DFT results

Ga3Al5As8 (Pm) / HSE / calculated largest Eg near the Fermi energy: 2.064 eV / calculated energy separation between the highest filled and lowest empty states: 2.064 eV
BaAs₂O₆ (C2/c), Bi substitutional on As (6-fold site), 1 in every 8 substituted / BLYP / calculated largest Eg near the Fermi energy: 2.164 eV / calculated energy separation between the highest filled and lowest empty states: 2.164 eV
GaPOS₃ (P1), neutral P antisite on the Ga site, 36-site supercell / HSE / calculated largest Eg near the Fermi energy: 2.942 eV / calculated energy separation between the highest filled and lowest empty states: 2.942 eV
RbC₃O₃ (C2/m), neutral C self-interstitial, 28-site supercell / HSE (remark: doubtful) / calculated largest Eg near the Fermi energy: 0.910 eV
LaInPo₂ (Amm2), neutral interstitial Cu, 24-site supercell / HSE / calculated largest Eg near the Fermi energy: 0.430 eV / calculated energy separation between the highest filled and lowest empty states: 0.000 eV
SbBO₃, P substitutional on Sb in a sheet, 1 in every 6 substituted / LDA / calculated largest Eg near the Fermi energy: 3.220 eV / calculated energy separation between the highest filled and lowest empty states: 3.220 eV
Cs₃AuO (P6₃/mmc) / HSE / calculated largest Eg near the Fermi energy: 2.409 eV / calculated energy separation between the highest filled and lowest empty states: 2.409 eV
GaAl5Sb6 (Pmm2), Zn substituting for Al (site 2 of 3), 1 in 10 / LDA / calculated largest Eg near the Fermi energy: 0.679 eV / calculated energy separation between the highest filled and lowest empty states: 0.000 eV